orthorhombic Nb₅B₆ in Cmmm by DFT-r2SCAN -> plasma frequency 4.99 eV, rms Fermi velocity 6.20 ×10⁵ m/s, resistivity times mean free path 12.8 ×10⁻¹⁶ Ω m², lowest plasma frequency 4.70 eV, highest plasma frequency 5.23 eV, resistivity times mean free path along best axis 11.6 ×10⁻¹⁶ Ω m²
orthorhombic NbScP in Pnma by DFT-r2SCAN -> plasma frequency 2.90 eV, rms Fermi velocity 3.60 ×10⁵ m/s, resistivity times mean free path 21.7 ×10⁻¹⁶ Ω m², lowest plasma frequency 2.20 eV, highest plasma frequency 3.37 eV, resistivity times mean free path along best axis 15.1 ×10⁻¹⁶ Ω m²
orthorhombic NiTaB in Cmcm by DFT-r2SCAN -> plasma frequency 3.59 eV, rms Fermi velocity 4.05 ×10⁵ m/s, resistivity times mean free path 16.7 ×10⁻¹⁶ Ω m², lowest plasma frequency 2.09 eV, highest plasma frequency 4.32 eV, resistivity times mean free path along best axis 11.2 ×10⁻¹⁶ Ω m²
Ca2RhPt3Si4 in P-4m2 by DFT-r2SCAN -> plasma frequency 4.23 eV, rms Fermi velocity 6.18 ×10⁵ m/s, resistivity times mean free path 17.4 ×10⁻¹⁶ Ω m², lowest plasma frequency 1.88 eV, highest plasma frequency 5.00 eV, resistivity times mean free path along best axis 12.3 ×10⁻¹⁶ Ω m²
cubic Ga₁₇PtCr₄ in F4̄3m by DFT-r2SCAN -> plasma frequency 1.44 eV, rms Fermi velocity 1.87 ×10⁵ m/s, resistivity times mean free path 47.5 ×10⁻¹⁶ Ω m²
hexagonal CuNi₆Ta in P6̄m2 by DFT-r2SCAN -> plasma frequency 2.47 eV, rms Fermi velocity 2.10 ×10⁵ m/s, resistivity times mean free path 20.2 ×10⁻¹⁶ Ω m², lowest plasma frequency 2.46 eV, highest plasma frequency 2.49 eV, resistivity times mean free path along best axis 18.0 ×10⁻¹⁶ Ω m²
Ta7B4C4 in Immm by DFT-r2SCAN -> plasma frequency 4.07 eV, rms Fermi velocity 6.26 ×10⁵ m/s, resistivity times mean free path 20.0 ×10⁻¹⁶ Ω m², lowest plasma frequency 1.97 eV, highest plasma frequency 4.89 eV, resistivity times mean free path along best axis 13.8 ×10⁻¹⁶ Ω m²
Sr4Rh9Ga5 in R-3m by DFT-r2SCAN -> plasma frequency 3.25 eV, rms Fermi velocity 3.64 ×10⁵ m/s, resistivity times mean free path 19.9 ×10⁻¹⁶ Ω m², lowest plasma frequency 2.83 eV, highest plasma frequency 3.97 eV, resistivity times mean free path along best axis 13.9 ×10⁻¹⁶ Ω m²